Simulation summary

Al$_{4}$InP$_{3}$Se$_{3}$ in Pmm2, lattice fixed to that of Al$_{4}$GaP$_{3}$Se$_{3}$ by r²SCAN => mean nearest-neighbour distance 2.352 Å, avg. NN distance at the In site (4 neighbors) 2.504 Å
CCaSnY$_{2}$ in P4/mmm by r²SCAN (remark: doubtful) => ab-plane electron-phonon resistivity at 300 K 48.80 μΩ cm, ρ$_{c}$ (phonon-limited, 300 K) 37.54 μΩ cm, total EPC strength λ 0.107, electronic mean free path ℓ at 300 K 24.39 nm